DFT results

Q: What does MACE-MPA-0 (machine-learned potential) give for a sheet of VSnSeS3 (remark: doubtful: the cell and its end members may not have kept one structure)?
A: The energy of mixing from VSnSe4 and VSnS4 as such sheets is -10.93 meV/atom.